Calculated properties

Q: What does r2SCAN+rVV10 give for HfCl4 adsorbed on a full inhibitor layer of diethyl sulfide (bound by Et2S → C2H5S* + C2H5*; 2.5 per nm²) on pristine Ru(0001) (cell footprint 1.57 nm²) (remark: the inhibitors move aside, over an unknown barrier)?
A: The shortest chlorine–ruthenium distance, from the molecule to the surface is 2.48 Å, the shortest hafnium–ruthenium distance, from the molecule to the surface is 2.55 Å, the vertical position of the precursor's Hf atom relative to the topmost non-hydrogen atom of the unperturbed layer, positive above is -1.9 Å and the Q_Bader(adsorbate) is -0.46 e.